{"formula": "amorphous InGaZnO4 quenched at 270 K/ps", "case": "O atom (bonded to 2 In, 1 Ga and 1 Zn at 1.96 to 2.23 Å), pristine, quenched model 7", "xc": "r2SCAN meta-GGA", "remark": "such values missed their lab check; a learned potential made the glass", "NQCC C_Q for ¹⁷O [MHz]": -4.13, "electric field gradient asymmetry parameter": 0.76}